DFT results

compound & symmetry & case & method & near-Fermi-level density of states (DOS, window half-width ≈ 0.2 eV) [states/eV per atom] \\
\hline
(010) La$_3$AuAg$_3$ surface & Imm2 & 9.4 Å film & HSE03 & 0.870 \\